{"formula": "Ba8LaYO10", "sg": "P4", "xc": "SOGGA", "remark": "doubtful: it includes the strain energy of another functional's geometry", "alloy formation enthalpy from the I4 parent compounds Ba4LaO5 and Ba4YO5 [meV/atom]": -0.483}